Computed values

Crystal & Case & Method & Remark & Result \\
\hline
amorphous InGaZnO_x (In/Ga/Zn molar ratio 1/4/1) & O atom (bonded to 1 In, 1 Ga and 1 Zn; 3.42 Å from the defect) at an O vacancy (charge +2; the missing O was bonded to 1 In and 2 Ga; nearest metals Ga at 2.1 Å, In at 2.1 Å, Ga at 2.6 Å, Ga at 3.0 Å and In at 3.5 Å) & DFT (r2SCAN) & such values missed their lab check; a learned potential made the glass & ¹⁷O quadrupole coupling constant (C_Q) 4.74 MHz; asymmetry parameter η of the electric field gradient tensor 0.83 \\
amorphous InGaZnO_x (In/Ga/Zn molar ratio 3/2/1) & O atom (bonded to 1 In and 2 Ga; 2.65 Å from the defect) at an O vacancy holding one H (charge -1; as H on metal; the missing O was bonded to 1 In and 2 Ga; nearest metals Ga at 1.8 Å, In at 2.4 Å, Ga at 2.8 Å, In at 3.4 Å and Ga at 3.5 Å) & HSE06 on r2SCAN geometries & such values missed their lab check; a learned potential made the glass; it may ionize in a larger cell; metals trap two of the electrons, and in HSE06 such forms are almost never as stable as charge +1 & ¹⁷O quadrupole coupling constant (C_Q) 5.69 MHz \\
a-In-Zn-O (cation ratio In:Zn = 5:1) & O atom (bonded to 2 In and 1 Zn at 1.90 to 2.10 Å), quenched sample no. 7, free of defects & r2SCAN with semicore states & such values missed their lab check; a learned potential made the glass & ¹⁷O quadrupole coupling constant (C_Q) 5.80 MHz \\
amorphous Ga-Zn oxide (Ga:Zn = 1:1) & O atom (bonded to 3 Ga; to 2 Ga and 1 Zn without the defect; 3.12 Å from the defect) at interstitial H (charge -1; as H on metal; nearest metals Ga at 1.5 Å, Zn at 2.8 Å, Zn at 2.9 Å, Ga at 3.1 Å and Ga at 3.2 Å) & DFT (r2SCAN) & such values missed their lab check; a learned potential made the glass; usually not the lowest form at this charge & ¹⁷O quadrupole coupling constant (C_Q) -5.29 MHz; asymmetry parameter η of the electric field gradient tensor 0.56 \\
amorphous InGaZnO_x (In/Ga/Zn molar ratio 2/3/1) & O atom (bonded to 1 In and 2 Ga; 3.61 Å from the defect) at interstitial H (charge -1; as a hydroxyl; nearest metals Ga at 2.5 Å, In at 2.6 Å, In at 2.7 Å, In at 3.0 Å and In at 3.2 Å) & LAK on r2SCAN geometries & such values missed their lab check; a learned potential made the glass; it may ionize in a larger cell; metals trap two of the electrons, and in HSE06 such forms are almost never as stable as charge +1 & ¹⁷O quadrupole coupling constant (C_Q) 5.38 MHz \\
amorphous Ga-Zn oxide (Ga:Zn = 1:2) & O atom (bonded to 4 Zn; 2.76 Å from the defect) at an O vacancy (charge +2; the missing O was bonded to 1 Ga and 3 Zn; nearest metals Zn at 2.3 Å, Zn at 2.8 Å, Zn at 3.3 Å, Zn at 3.3 Å and Zn at 3.6 Å) & DFT (r2SCAN) & such values missed their lab check; a learned potential made the glass; includes a lasting rearrangement of the glass & ¹⁷O quadrupole coupling constant (C_Q) 2.10 MHz; asymmetry parameter η of the electric field gradient tensor 0.54 \\
a-Ga-Zn-O (cation ratio Ga:Zn = 2:1) & O atom (bonded to 2 Ga and 1 Zn; 3.22 Å from the defect) at interstitial H (charge -1; as a hydroxyl; nearest metals Ga at 2.4 Å, Zn at 2.5 Å, Zn at 3.1 Å, Ga at 3.1 Å and Zn at 3.2 Å) & HSE06 on r2SCAN geometries & such values missed their lab check; a learned potential made the glass; it may ionize in a larger cell; metals trap two of the electrons & ¹⁷O quadrupole coupling constant (C_Q) 4.70 MHz \\
amorphous In-Ga-Zn oxide (In:Ga:Zn = 2:1:3) & O atom (bonded to 1 Ga and 3 Zn; 3.91 Å from the defect) at two interstitial H from a split H2 (charge 0; as one H on metal and a hydroxyl; the metals nearest to either H are Zn at 1.7 Å, Zn at 1.8 Å, Zn at 2.2 Å, In at 2.6 Å and In at 2.8 Å) & DFT (r2SCAN) & such values missed their lab check; a learned potential made the glass & ¹⁷O quadrupole coupling constant (C_Q) -1.51 MHz; asymmetry parameter η of the electric field gradient tensor 0.21 \\
a-In-Ga-O (cation ratio In:Ga = 2:1) & O atom (bonded to 1 In and 2 Ga; 2.76 Å from the defect) at an O vacancy (charge +2; the missing O was bonded to 1 In and 2 Ga; nearest metals Ga at 2.1 Å, Ga at 2.2 Å, In at 2.3 Å, Ga at 3.2 Å and In at 3.5 Å) & HSE06 on r2SCAN geometries & such values missed their lab check; a learned potential made the glass & ¹⁷O quadrupole coupling constant (C_Q) 6.36 MHz \\
a-In-Zn-O (cation ratio In:Zn = 1:5) & O atom (bonded to 1 In and 3 Zn; 2.93 Å from the defect) at interstitial H (charge +1; as a hydroxyl; nearest metals Zn at 2.4 Å, Zn at 2.4 Å, Zn at 2.6 Å, Zn at 2.6 Å and In at 2.7 Å) & DFT (r2SCAN) & such values missed their lab check; a learned potential made the glass & ¹⁷O quadrupole coupling constant (C_Q) 1.14 MHz; asymmetry parameter η of the electric field gradient tensor 0.66 \\
a-Ga$_2$O$_3$ & O atom (bonded to 3 Ga; 3.63 Å from the defect) at interstitial H (charge +1; as a hydroxyl; nearest metals Ga at 2.3 Å, Ga at 2.4 Å, Ga at 2.7 Å, Ga at 2.7 Å and Ga at 3.0 Å) & LAK on r2SCAN geometries & such values missed their lab check; a learned potential made the glass & ¹⁷O quadrupole coupling constant (C_Q) 4.53 MHz \\
a-In-Zn-O (cation ratio In:Zn = 2:1) & O atom (bonded to 2 In and 2 Zn; 3.03 Å from the defect) at interstitial H (charge -1; as a hydroxyl; nearest metals Zn at 2.4 Å, Zn at 2.7 Å, Zn at 2.7 Å, In at 2.8 Å and In at 2.9 Å) & DFT (r2SCAN) & such values missed their lab check; a learned potential made the glass; it may ionize in a larger cell; metals trap two of the electrons, and in HSE06 such forms are almost never as stable as charge +1; includes a lasting rearrangement of the glass & ¹⁷O quadrupole coupling constant (C_Q) -3.12 MHz; asymmetry parameter η of the electric field gradient tensor 0.47 \\